Calculated properties

r2SCAN on HSE06 geometries gives Sr replacing Zr (SrZr) in monoclinic ZrO₂ (space group P2₁/c) (charge -1, spin 1/2, about C1 symmetry, nucleus: Zr with 7 O at 2.03 to 2.32 Å, 3.92 Å from the atom with the most spin) (remark: this charge is never the stable one; the isotropic part lacks core polarization; in a test radical the isotropic part was over 25% off the all-electron value) a ⁹¹Zr anisotropic hyperfine coupling constant b (A∥ = a + 2b) of -4.09 MHz.